First-principles data

Crystal; System; Theory; Remark; Result
Q³ α-cristobalite SiO2(101) surface (4.9 SiOH nm⁻²); band of the umbrella of CH3 bonded to N (2 modes per cell) at the reacting site after the step O-H* + Mo(NtBu)2(NMe2)2 → O-Mo(NtBu)2(NMe2)* + HNMe2, 1.6 nm² cell; DFT-PBEsol; "not checked against measurements; the product may have lower forms"; surface-normal component of the infrared intensity per cell 0.8 km/mol
Si(001)-(2×1):H surface; "band of the twist of SiH2 bonded to two Si (one mode per cell) at the reacting site before the step H* + H* → H2(g) (with one atom from each of two neighbouring top atoms that aren't dimerised (SiH-H and GeH-H); each site atom also has an outer H), 2.4 nm² cell"; r²SCAN+rVV10; "not checked against measurements; this method's intensities are noisy on Si and Ge, and weak ones by twofold or more"; surface-normal component of the infrared intensity per cell 0.4 km/mol
β-Si3N4(0001) functionalized with NH2 at 6.0/nm² and NH at 6.0/nm²; "band of the N-H stretch of weakly hydrogen-bonded NH bonded to two Si (one mode per cell) at the reacting site after the step N-MoF5* + N2H4 → N-MoF4(NHNH2)* + HF (earlier: MoF6 binds at N-H and loses F as HF; one surface proton had also moved), 1.5 nm² cell"; DFT-PBEsol; "not checked against measurements; the product may have lower forms; rough, from few k-points"; total in-plane IR intensity per cell (both components added) 100 km/mol